Crystal & Symmetry & System & Method & Result & measured \\
\hline
Ca4Sb3 & I-43d & - & DFT-r2SCAN & ρ 4.11 g/cm3; atomisation energy per atom 3.46 eV atom⁻¹; DOS at the Fermi level 0.75 per eV per atom & - \\
LiMgGe & F-43m & - & DFT-r2SCAN & ρ 2.79 g/cm3; atomisation energy per atom 2.60 eV atom⁻¹; DOS at the Fermi level 0.546 per eV per atom & - \\
Li4(BH4)Cl3 & P31c & - & DFT-r2SCAN & max. piezoelectric shear coefficient d_shear 22.9 pC/N; maximum thickness-shear mode (TSM) coupling k² 8.6 % & - \\
TbNi2Sn & Fm-3m & - & DFT-PBEsol & full-QHA α_V/3 at 300 K (PBEsol) 20.2 10⁻⁶/K; PBEsol percentage of the other modes' thermal expansion cancelled at 300 K by phonons that stiffen on expansion 0.0 % & - \\
SrS3O10 & P1 & - & DFT-HSE06 & theoretical minimum vertical gap between the valence and conduction bands 7.55 eV & - \\
FePd5CuIn & P4/mmm & - & DFT-r2SCAN & maximum on-site magnetic moment 3.52 μB; μ_0M_s 0.42 T; spin polarization ratio at the Fermi energy (absolute value) 15 %; energy change from FM to the most stable non-FM ordering 36 meV per magnetic atom & - \\
LiOCN (lithium cyanate) & R3m & - & r2SCAN+rVV10 & ρ 1.93 g/cm3; formation energy ΔE_cp relative to the most competing phases 99 meV per atom; atomisation energy per atom 5.34 eV atom⁻¹ & - \\
Li2BaS2 & I4/mmm & - & r2SCAN+rVV10 & formation energy per atom -1.9 eV atom⁻¹ & - \\
KPt2Be2 & I4/mmm & - & DFT-r2SCAN & V/N 18 Å³ per atom & - \\
Sr3BiBr3 & Pm-3m & - & DFT-r2SCAN & V/N 39 Å³ per atom & - \\
trirutile Al2TeO6 & - & - & DFT-r2SCAN & optical permittivity ε_opt 3.54; lowest zone-centre optical mode frequency 154 cm-1; highest zone-centre phonon wavenumber with the longitudinal-optical (LO) correction 862 cm-1; mean infrared-active phonon frequency 423 cm-1 & - \\
LiScIn2Br6 & Fm-3m & - & DFT-HSE06 & theoretical bandgap 4.0 eV & - \\
Th2AlH5 & I4/mcm & - & r2SCAN+rVV10, from the Fermi surface & average unscreened plasma frequency 2.38 eV & - \\
KHCl2 & I4/mcm & - & time-dependent LDA & position of the main maximum of −Im(1/ε) in TD-DFT 23.5 eV & - \\
cubic perovskite lithium barium fluoride & - & - & HSE06, of the electrons alone, at long wavelengths & double refraction 0.000; refractive index 1.560 & refractive index = 1.544 (at 632.8 nm) \\
ordered CsBr2.25Cl0.75 & Pm & gap: HSE06, wavelength: 589, thickness: 500 & r2SCAN+rVV10 with independent particles and HSE06's gap, at long wavelengths & long-wavelength refractive index (IPA) 1.99; zero-frequency birefringence at the independent-particle level 0.597 & - \\